DFT results

Within AFQMC, cubic BAs in F4̄3m is found to have an energy of cohesion of 4.630 eV per atom.

KHO in Cmc2₁ was studied in AFQMC, where its energy of cohesion equals 3.453 eV per atom. Experiment gives KHO (P21/m) a cohesive energy of 980.82 kJ/mol (298 K).

cubic SrF₂ (initial structure: fluorite) was studied in AFQMC, where its energy of cohesion equals 5.369 eV per atom. Experimentally, it has a cohesive energy of 5.28 eV per atom (heats of formation).

As₂SeSCl₂ in Pm was studied in AFQMC, where its energy of cohesion equals 2.770 eV per atom.

AuSnAs in R3m was studied in AFQMC, where its energy of cohesion equals 3.314 eV per atom.

Li₂O in Fm3̄m was studied in AFQMC, where its energy of cohesion equals 4.031 eV per atom. In experiments on Li2O (Fm-3m), the cohesive energy is 4.04 eV per atom (cubic, atomization enthalpy at 298 K, thermochemical cycle).

Within AFQMC, BeS in R3̄m is found to have an energy of cohesion of 4.433 eV per atom. As measured, BeS (F-43m) has a cohesive energy of 824 kJ/mol (heats of formation).

Within AFQMC, BeMg3O4 in I-42m is found to have an energy of cohesion of 5.267 eV per atom.

Within AFQMC, Be₄Se₃O in P4̄3m is found to have an energy of cohesion of 4.324 eV per atom.

NaHSe in P2₁/m was studied in AFQMC, where its energy of cohesion equals 2.735 eV per atom.

Within AFQMC, InAlB₂P₄ in Pmm2 is found to have an energy of cohesion of 4.225 eV per atom.

CaTlSCl in R3m was studied in AFQMC, where its energy of cohesion equals 3.926 eV per atom.

wurtzite MgS in P63mc was studied in AFQMC, where its energy of cohesion equals 4.000 eV per atom. As measured, MgS (Fm-3m) has a cohesive energy of 185 kcal/mol (six-coordinate structure).

BaHN in I4mm was studied in AFQMC, where its energy of cohesion equals 3.738 eV per atom.

Al3BAs4 in Amm2 was studied in AFQMC, where its energy of cohesion equals 3.910 eV per atom.

Within AFQMC, SrAg2Se2 in P-3m1 is found to have an energy of cohesion of 3.490 eV per atom.

Within AFQMC, RbIF₂ in C2/m is found to have an energy of cohesion of 2.929 eV per atom.

Within AFQMC, NaLiSrSe2 in P3m1 is found to have an energy of cohesion of 3.626 eV per atom.

Within AFQMC, Se₂Te in C2 is found to have an energy of cohesion of 2.542 eV per atom.

rock-salt MgSe in Fm3̄m was studied in AFQMC, where its energy of cohesion equals 3.589 eV per atom. Experiment gives MgSe (phase not stated) a cohesive energy of 662 kJ/mol, or 3.43 eV per atom (heats of formation).

H₂Cd₂O₃ in P3̄m1 was studied in AFQMC, where its energy of cohesion equals 3.263 eV per atom.

Within AFQMC, Na2AgF3 in Immm is found to have an energy of cohesion of 3.597 eV per atom.

MgAs2O6 in P-31m was studied in AFQMC, where its energy of cohesion equals 4.537 eV per atom.

Within AFQMC, Tl₂HSI in P4mm is found to have an energy of cohesion of 2.736 eV per atom.

Within AFQMC, K₂NaLiSSe in Pmm2 is found to have an energy of cohesion of 3.015 eV per atom.

Within AFQMC, SO₂ in C2/c is found to have an energy of cohesion of 3.450 eV per atom.

Within AFQMC, ordered GaSb₀.₅P₀.₅ in P4̄m2 is found to have an energy of cohesion of 3.340 eV per atom.

Within AFQMC, ZnSiP₂ in P4̄m2 is found to have an energy of cohesion of 3.609 eV per atom.

GeGaSbS in P3m1 was studied in AFQMC, where its energy of cohesion equals 3.476 eV per atom.

Within AFQMC, AlSn3C3N in Pm is found to have an energy of cohesion of 4.905 eV per atom.

Within AFQMC, CsAsS2 in Cm is found to have an energy of cohesion of 3.003 eV per atom.

Within AFQMC, GaB2As3 in I-4m2 is found to have an energy of cohesion of 4.054 eV per atom.